Simulation summary

Al(CH3CH(CH2)CH3)3 adsorbed on Al/Cu-terminated η2-CuAl(001) (axes b < c < a) by rev-vdW-DF2 (remark: this method missed its lab check; a pose with a barely broken bond is lower; some starts fell apart, so it may be short-lived) => adsorption energy E$_{ads}$ (negative = bound) -1.55 eV, formation energy with Al(s), CH$_4$(g) and H$_2$(g) as reference states 6.26 eV
antipolar orthorhombic Pbca HfO$_2$ with cation fractions of 3.12% silicon and 3.12% tin, σ = 0, single SQS configuration, Hf$_{30}$SiSnO$_{64}$ by DFT-PBEsol (remark: not checked against measurements) => energy referenced to the polar Pca21 structure -1.3 meV per formula unit
gaseous C3F6, name: hexafluoropropene by binary-encounter-Bethe (BEB) theory on G0W0 levels//ωB97X-D3(BJ) (remark: not checked against measurements) => total electron-impact ionization cross section at 100 eV 11.3 Å², total electron-impact ionization cross section at 200 eV 10.5 Å², total electron-impact ionization cross section at 500 eV 6.99 Å², total electron-impact ionization cross section at 1000 eV 4.47 Å²
tungsten mononitride in Pm-3m, Cr replacing W by RPBE on r2SCAN geometries => Cr site moment, m(Cr) 1.14 μ_B
gaseous Mo(PF3)2, name: bis(trifluorophosphine)molybdenum by binary-encounter-Bethe (BEB) theory on G0W0 levels//ωB97X-D3(BJ) (remark: not checked against measurements; a ground state's spin is unsure) => maximum total ionisation cross section by electron impact 19.3 Å², electron energy at the ionization cross section maximum 91 eV
amorphous InGaZnO$_4$ loaded with 1.7 nm⁻² HBr, starting from the bare surface, recoil ejection of Br from the surface, one trajectory with 4.917 eV imparted along the outward normal to Br lying 0.52 Å below the uppermost atom and held to the surface by 1 Br-Ga bond, 1.16 nm² surface cell at 0 K by r2SCAN molecular dynamics (remark: a learned potential made the glass) => magnetisation integrated within the Br's atomic spheres at t = 176.8 fs 0.39 μ_B
vanadium aluminum carbide in P6$_3$/mmc, Cl interstitial defect, at 1 bar Cl$_2$, assuming no compound formation by PBEsol on rescaled r2SCAN geometries (remark: not checked against measurements) => log₁₀ c$_{eq}$ (dissolved Cl atoms per host atom, T = 100 °C) -46.2, log₁₀ c$_{eq}$ (dissolved Cl atoms per host atom, T = 400 °C) -28.1, log₁₀ c$_{eq}$ (dissolved Cl atoms per host atom, T = 800 °C) -19.6
BN in F-43m, interstitial Cr, neutral, 1e20 defects/cm³ by PBEsol (partly with r2SCAN force constants) + T-matrix and Boltzmann transport (remark: the same calculation in r2SCAN missed its lab check; may not be converged in the phonon mesh; from a small supercell, whose images affect the defect strongly; rough, as a distortion around the defect is nearly unstable) => reduction in lattice thermal conductivity at room temperature 80 %, additional thermal resistivity at room temperature 4.5 m K/kW
clean p(2×2)-reconstructed Si$_{0.5}$Ge$_{0.5}$(100) surface with asymmetric dimers, C atom (bonded to 2 F and C, and to Ge of the surface) of intact adsorbed hexafluorobutadiene, adsorbed at an areal density of 0.82/nm² by PBEsol ΔSCF on r2SCAN+rVV10 geometries (remark: its lab check passed, but had no case like this; one random arrangement of the alloy) => binding energy E$_b$ of the carbon 1s level with respect to the vacuum level of the surface without adsorbates (calibrated to one measured line) 293.47 eV
Pca21 Y:HfO$_2$ (12.5% Y on the cation sublattice, 3.12% compensating V_O on the O sublattice, dopants filling adjacent (001) cation planes in sequence), homogeneous switching, Pca2_1 → Pbcm → Pca2_1 with O crossing the cation planes, stress-free Hf$_{28}$Y$_4$O$_{62}$ cell by DFT (LDA) (remark: the same calculation in r2SCAN+rVV10 missed its lab check; a more distorted form of the stress-free polar phase is lower; includes an atom's hop to another site; real films switch at far lower fields) => homogeneous-switching coercive field from the path's steepest slope, forward 21.2 MV/cm, E$_c$ (intrinsic, max. path slope, backward) 21.9 MV/cm
SiO$_2$(101) (α-cristobalite, 4.9 single silanols/nm²), band of the O-H stretch of weakly hydrogen-bonded OH bonded to Si (one mode per cell) at the reacting site after the step O-HfCl3* + H2Se → O-HfCl2(SeH)* + HCl (earlier: HfCl4 binds at O-H and loses Cl as HCl), A$_{cell}$ = 1.6 nm² by rev-vdW-DF2 (remark: not checked against measurements; the product may have lower forms) => IR intensity per cell with the field normal to the surface 230 km/mol
β-gallium oxide in C2/m, Mo replacing Ga, charge +2, spin 1/2, on the Ga site with 6 O at a mean 2.00 Å, about Cs symmetry, nucleus: O with 1 Mo at 1.91 Å and 2 Ga at 1.93 Å, 1.91 Å from the atom with the most spin by DFT-HSE06 => PAW-sphere p spin population of the atom -0.018 electrons
Ti(NMe2)4 adsorbed on Si(111), with one Cl on each top Si atom, coverage 0.87 per nm², intact by r2SCAN+rVV10 (remark: the gap nearly closes, so it's sensitive to the cell and method) => closest-contact distance between adsorbate H and surface Cl atoms not bonded to each other 2.86 Å, largest change in titanium-nitrogen bond length on adsorption -0.014 Å
bare Ni(111) surface, ordered monolayer of the amine C12H27N (R-NH2 → RNH2*, R = dodecyl), 2-molecule cell, 5.5 molecules/nm² by BEEF-vdW on rev-vdW-DF2 geometries (remark: not checked against measurements) => energy change per molecule on reaction of the gas with the uncoated surface (negative if energy is released) -1.04 eV, bare-substrate work function 5.28 eV
additional C atom in a-Ta$_{50}$C$_{25}$N$_{25}$, single periodic cell, highest barrier point of the easiest cell-spanning diffusion path, surrounded by C at 1.48 Å and three Ta at 2.05, 2.08, 2.15 Å, static energies without ZPE by RPBE on rescaled r2SCAN geometries (remark: not checked against measurements; one hop may have a higher saddle; exchange with the host's own atoms wasn't searched, and may be easier; for H in metallic glasses such barriers are mostly above the measured ones; a learned potential made the glass) => E$_a$,perm per atom (diamond reference) 2.66 eV, activation energy of the diffusion coefficient 3.03 eV
C_O near the a-Al$_2$O$_3$/a-InGa$_3$Zn$_2$O$_8$ interface, 5.9 angstroms inside the InGa$_3$Zn$_2$O$_8$ (amorphous) from interface 1 by HISS (remark: one site in one model; shallow levels aren't counted; includes a wider rearrangement of the stack) => stable charge state q for any E$_F$ in the a-InGa$_3$Zn$_2$O$_8$ gap 6 e
magnesium oxide in Fm-3m, As replacing Mg, neutral charge state, 1 unpaired electron, defect concentration 1 × 10²⁰ cm⁻³ by r2SCAN + T-matrix and Boltzmann transport (remark: this method missed its lab check; leaves out scattering by the defect's spin or reorientation) => lattice contribution to thermal conductivity at room temperature including boundary scattering with L$_b$ = 20 nm 15.6 W/(m·K), lattice contribution to thermal conductivity at room temperature including boundary scattering with L$_b$ = 100 nm 22.7 W/(m·K), lattice contribution to thermal conductivity at room temperature including boundary scattering with L$_b$ = 1000 nm 28.8 W/(m·K)
SiH$_3$SiHSiH$_3$ adsorbed on a silicon-terminated C54 TiSi$_2$(111) surface already carrying 4.4 CH$_3$CH(CH$_3$)O per square nanometer, lateral cell area: 1.36 nm² by rev-vdW-DF2 (remark: this method missed its lab check on clean surfaces; the surface itself rearranges; an adsorbed state may be short-lived; the layer has a lower arrangement that the search missed; the search may have missed a lower arrangement of the layer) => formation energy (reference species: SiH$_4$(g), H$_2$(g)) 1.13 eV, change in adsorbate binding energy from the clean surface (positive = weakened, negative = strengthened) 1.87 eV
zinc-blende InP in F-43m, B on In's site next to interstitial H, charge 0, spin 1/2, about C3v symmetry, nucleus: In with 4 P at 2.54 to 2.55 Å, 2.54 Å from the atom with the most spin, mean of 3 alike by DD-PBE0 on HSE06 geometries (remark: this charge is never the stable one) => Voronoi atomic spin population ρ 0.008 electrons
elementary step SiH$_3$Cl* → SiH$_2$Cl* + H* on the Cl-precovered (8.9 per nm²) Si-terminated IrSi(011) surface, axes b < a < c, lateral cell area: 1.57 nm² by harmonic transition-state theory on rev-vdW-DF2 (remark: this method missed its lab check on clean surfaces' barriers; the layer rearranges into a higher form than its reference, and a lower one may exist; the saddle has no imaginary mode on a rigid slab; DFT didn't follow the whole path) => log₁₀(k_−1/s⁻¹), reverse step, per site with θ = 1 for each reacting adsorbate, T = 300 °C -1.3
SiH$_3$CH$_3$(ads) on Si-terminated t-MoSi$_2$(112) (O precoverage = 12.1 nm⁻²), lateral cell area: 1.24 nm² by r2SCAN+rVV10//rev-vdW-DF2 (remark: the same calculation in rev-vdW-DF2 missed its lab check on clean surfaces; the surface itself rearranges; the layer has a lower arrangement that the search missed; may include a further rebuilding of the surface; it binds differently on the clean surface) => change in adsorbate binding energy from the clean surface (positive = weakened, negative = strengthened) -0.33 eV
Zn$_4$SeS$_3$ in P-43m, Mg interstitial defect, ordered phase of the alloy by DFT-HSE06 (remark: the guest may have taken a host atom's site) => d$_{min}$(Mg–S), q = 0 2.41 Å
amorphous Ga-Zn oxide (Ga:Zn = 2:1), O atom (bonded to 2 Ga and 1 Zn; 3.00 Å from the defect) at an O vacancy (charge 0; the missing O was bonded to 3 Ga; nearest metals Ga at 1.4 Å, Ga at 2.2 Å, Ga at 2.8 Å, Zn at 3.3 Å and Ga at 3.3 Å) by LAK on r2SCAN geometries (remark: such values missed their lab check; a learned potential made the glass) => electric quadrupole coupling constant C_Q of the O-17 nucleus 3.44 MHz
wurtzite GaN in P63mc, Si on Ga's site next to a vacancy of Ga, net spin 2 μB at charge 0 and 1 μB at charge -1 by DD-r2SCAN (remark: the spin is unsure; from an extrapolated curve; such barriers missed their lab check, and real ones can be far lower) => electron capture barrier E$_b$ (classical, CCD, initial charge state q = 0) 0.70 eV